## body-centered cubic W(100) on top of CaCl<sub>2</sub>(010)
r2SCAN+rVV10 results
remark: this method failed a lab check: work of separation
work of separation: 0.83 J/m²

## TiB(101) on top of Mg<sub>2</sub>Si(111)
r2SCAN+rVV10 results
remark: this method failed a lab check: work of separation
work of separation: 2.51 J/m²

## B_Si substitutional impurity at the NiSi(010)∥Si(001) interface, 1.69 × 10¹⁴ atoms per square centimeter
HSE06 results
remark: an idealized interface; the same calculation in r2SCAN failed its lab check
energy relative to the main interface site (in place of Si, in the interior of Si): 1.28 eV
energy relative to the main interface site (in place of Si, in the third atomic layer of Si): 0.76 eV
energy relative to the main interface site (in place of Si, in the first atomic layer of NiSi): 0.00 eV
energy relative to the main interface site (in place of Si, in the interior of NiSi): 1.48 eV

## R-3c Ni3C(01-12) on P-1 HfZrO4(101) [baddeleyite (-101)]
r2SCAN+rVV10 results
shortest distance across: 1.87 Å
interface dipole: 0.65 eV

## YAlO<sub>3</sub>(001) on top of NiSi<sub>2</sub>(110)
r2SCAN+rVV10 results
remark: this method missed its lab check
static permittivity of the film along the normal: 17.4

## ScRe2 on O-terminated diamond(111)
r2SCAN with HSE06 band edges results
remark: this method failed its lab check
electron barrier: 3.97 eV
hole barrier: 1.32 eV

## CaZn<sub>2</sub>As<sub>2</sub>(0001) on top of GaAs(111)B
r2SCAN+rVV10 results
work of separation: 1.42 J/m²
shortest distance across: 2.44 Å
interface dipole: 0.32 eV

## MgTe<sub>2</sub>(100) contacted by Nb<sub>5</sub>B<sub>6</sub>(010)
r2SCAN+rVV10 with HSE06 band edges results
remark: this method failed a lab check: a barrier's change between two metals on one substrate
electron barrier: 0.19 eV
hole barrier: 1.55 eV

## Im-3m Cr(110) on Pm-3m RbAu(110)
r2SCAN+rVV10 results
shortest distance across: 2.64 Å
interface dipole: 2.42 eV

## Rh(110) on top of ZrGeTe<sub>4</sub>(010)
r2SCAN+rVV10 results
shortest distance across: 2.49 Å
interface dipole: 0.28 eV

## SrNb<sub>2</sub>O<sub>6</sub>(010) on PrAlO<sub>3</sub>(10-14)
r2SCAN+rVV10 with HSE06 band edges results
remark: 4f levels left out
valence offset (film less substrate): -0.69 eV
conduction offset (film less substrate): -1.63 eV

## bilayer Mn(OH)2
r2SCAN+rVV10 results
remark: this method failed a lab check: normal stiffness
normal stiffness: 156.2 GPa/nm